crystal; symmetry; case; functional; remark; result
ZnInGaO4; R3m; Fe on Zn's site, ordered model, charge +2, 4 unpaired electrons; HSE06; its small supercell probably lowers the symmetry; "smallest eigenvalue of the on-site force-constant matrix of Fe 21.8 eV/Å²; on-site force constant of Fe along the intermediate principal axis 22.1 eV/Å²; on-site spring constant k_max of iron in the direction of greatest stiffness 27.8 eV/Å²"
Cu3Au; Pm-3m, No. 221; glide on (111) with slip vector 1/2[1-10], interplanar spacing at the slip plane 2.09 Å, 3% compressive strain normal to the slip plane, work against the constant normal stress included; r2SCAN; -; length of the slip vector, b 2.640 Å
gas-phase reaction Ti(N(CH3)2)4 → Ti(CH3NCH2)(N(CH3)2)2 + HN(CH3)2; -; -; transition-state theory on CCSD(T)//PBE0-D3(BJ) with Lindemann falloff; "the same calculation in ωB97M-V missed its lab check on main-group rates; the saddle lies below the separated products"; log10 k (s⁻¹) at 300 °C in 100 Pa N2 -0.7
Si2ON2; Cmc21; Mo on Si's site; r2SCAN; the spin is unsure; "number of unpaired spins in charge state +2 0.0; number of unpaired spins in charge state +1 1; number of unpaired spins in charge state 0 2; number of unpaired spins in charge state -2 2; number of unpaired spins in charge state -3 1; local magnetic moment on the Mo atom in charge state +1, within its PAW sphere 0.82 μB"
Fe-doped wurtzite AlN with Fe on 4.17% of cation sites; -; fully relaxed Al46Fe2N48 supercell, one special quasi-random structure; r2SCAN; the same calculation in r2SCAN+rVV10 missed its lab check; "optical dielectric constant normal to the c-axis 4.36; extraordinary component of the high-frequency dielectric tensor, E ∥ c 4.57"
AuAl2; Fm-3m, No. 225; F interstitial defect, additional low-lying site, F in 2-fold Al coordination, offset by 1.50 Å from the nearest unrelaxed Al position; r2SCAN; -; "q_Bader(F) -0.97 e; Bader atomic volume of fluorine 11.9 Å3"
P on Se's site in free-standing monolayer WSSe (Janus 2H); -; -; rev-vdW-DF2; "a carrier spreads over the cell; such values missed their lab check"; "charge-state transition level (0/1-) referenced to the VBM 0.45 eV; charge-state transition level (0/1-) under the CBM 1.29 eV; (0/-1) transition level referenced to vacuum -5.19 eV"
CH3CHCH on Si-terminated h-MoSi2(10-11); -; -; RPBE//rev-vdW-DF2; the same calculation in rev-vdW-DF2 missed its lab check; reaction energy of formation from gaseous CH4 and gaseous H2 3.04 eV
SiO2(101) (α-cristobalite, single SiOH: 4.9 nm⁻²); -; "Cl atom (in AlClH2N; bonded to Al) of the adsorbed product of the step O-AlCl2* + NH3 → O-AlCl(NH2)* + HCl (earlier: AlCl3 monomer binds at O-H and loses Cl as HCl), adsorbed at an areal density of 0.61/nm²"; PBEsol ΔSCF on r2SCAN+rVV10 geometries; "not checked against measurements; the product may have lower forms"; Cl 2p3/2 core-level shift with respect to Al-bound Cl in gaseous AlCl3 -1.36 eV
gaseous Sn(OtBu)3⁻; -; singlet, anion of: tris(tert-butoxo)tin; ωB97X-D3(BJ); -; "length of the shortest bond between central Sn and ligand O 2.045 Å; center-to-ligand d_max(Sn–O) 2.087 Å; smallest O–Sn–O bond angle 91 °; ∠(O–Sn–O)_max 98 °"
OH-terminated amorphous HfO2 (6.7 OH nm⁻²); -; "C atom (bonded to H and 2 C; one of 3 alike) of intact adsorbed pyridine, adsorbed at an areal density of 0.84/nm²"; r2SCAN ΔSCF on r2SCAN+rVV10 geometries; "its lab check passed, but had no case like this; one small patch, and a learned potential made the glass"; C 1s binding energy (referenced to the vacuum level of the adsorbate-free surface, calibrated to one measured line) 289.97 eV
gaseous Al(iPr-guan)2(NMe2); -; from the crystal with space group C2/c, 2 formula units per primitive cell; rev-vdW-DF2; -; "total dipole moment 4.12 D; Al-N bond length (avg.) 1.971 Å"
Si(001)-(2×1)-Cl surface, one Ge atom located just below the surface reaction site; -; reaction SiCl2(g) + Cl* → SiCl3* (insertion in a surface bond) at a surface Si atom, 2.36 nm² supercell; ωB97M-V//r2SCAN+rVV10 with a CCSD(T) cluster correction; not checked against measurements; "pre-reaction adsorption energy, negative when bound -0.29 eV; ΔE_rxn from the separated reactants to the product -1.63 eV"
bare tetragonal W2N(001), of the β-Mo2N type; -; reaction H2 → H* + H* (on the surface's metal atoms), 1.46 nm² periodic slab, gas held at 10 Pa; transition-state theory on rev-vdW-DF2//r2SCAN+rVV10; "r2SCAN+rVV10 missed its lab check on barriers; assumes that the H is carried off; its electronic state is in doubt; the adsorbed molecule has a nearly broken bond; the slab has a lower form"; "log10(r_net / s⁻¹) per site at 150 °C, competing reactions neglected 5.3; log10(r_net / s⁻¹) per site at 250 °C, competing reactions neglected 5.2; log10(r_net / s⁻¹) per site at 350 °C, competing reactions neglected 5.2; log10(r_net / s⁻¹) per site at 450 °C, competing reactions neglected 5.1"
C; Fd-3m; under a constant hydrostatic tension of 2 GPa, in tension along [100], other stresses relaxed, stress and strain counted from the hydrostatic state; r2SCAN; -; "ΔV/V0 at 1% tensile strain 0.8 %; ΔV/V0 at 2.5% tensile strain 2.1 %; ΔV/V0 at 5% tensile strain 4.3 %; ΔV/V0 at 7.5% tensile strain 6.7 %; ΔV/V0 at 10% tensile strain 9.2 %; ΔV/V0 at 12.5% tensile strain 11.7 %"
β-Si3N4; P63/m; interstitial O, neutral; r2SCAN + T-matrix; "not checked against measurements; this method makes the pure crystal's conductivity far too high"; resonance frequency for phonon scattering 5.4 THz
an adlayer of atomic Si on Co/Si-terminated CoSi2(110); -; 1.21 nm² cell; rev-vdW-DF2; at best metastable in rev-vdW-DF2; "electron work function at a surface coverage of 16.5 nm⁻² 4.36 eV; average net Bader charge on each adsorbate at 16.5 nm^-2 0.04 e"
surface step N2H4* + F* → NH2NH* + HF* on the (110) face of molybdenum; -; -; harmonic transition-state theory on rev-vdW-DF2; this method missed its lab check on barriers; log10 of the reverse rate coefficient in s⁻¹ per surface site at 300 °C, for unit coverages of the reacting species 8.6
amorphous In-Ga-Zn oxide (In:Ga:Zn = 3:2:1); -; "Ga atom (bonded to 4 O; 3.19 Å from the defect) at an O vacancy holding one H (charge +1; as H on metal; the missing O was bonded to 2 In and 1 Zn; nearest metals In at 1.9 Å, Zn at 2.3 Å, In at 2.6 Å, Ga at 2.9 Å and Ga at 3.3 Å)"; LAK on r2SCAN geometries; "such values missed their lab check; a learned potential made the glass; includes a lasting rearrangement of the glass; the sign means little, as η is near 1"; ⁷¹Ga quadrupole coupling constant (C_Q) -9.7 MHz
Ru(0001)-(2×2)-O (0.25 ML, hcp sites); -; aniline adsorbed, surface cell area 1.01 nm²; rev-vdW-DF2//r2SCAN+rVV10; not checked against measurements; molecular adsorption energy (negative if bound) -1.55 eV
C15 TaV2; Fd-3m, No. 227; at the r2SCAN equilibrium geometry; PBEsol + Boltzmann transport with a constant relaxation time; the same calculation in r2SCAN missed its lab check on Hall coefficients for a constant mean free path; ordinary low-field Hall coefficient RH at 295 K (negative for electrons) 2.67 ×10⁻¹⁰ m³/C
polar Pca2₁ Hf0.5Zr0.5O2 containing Ni on 9.38% of cation sites together with compensating O-site vacancies on 4.69% of O sites; -; fully relaxed Zr15Hf14Ni3O61 supercell, one special quasi-random structure; HSE06 on r2SCAN+rVV10 geometries; not checked against measurements; theoretical E_gap (counting any defect levels) 3.97 eV
gas-phase dissociative electron attachment e⁻ + GaCl2(OtBu) → GaCl(OtBu) + Cl⁻; -; -; ωB97M-V//ωB97X-D3(BJ); not checked against measurements; thermochemical threshold at 0 K 0.61 eV
TiCl4 on unpassivated TiN(100); -; molecularly adsorbed at 0.86 per nm²; RPA@PBEsol//r2SCAN+rVV10; not checked against measurements; adsorption energy (negative if bound) -4.17 eV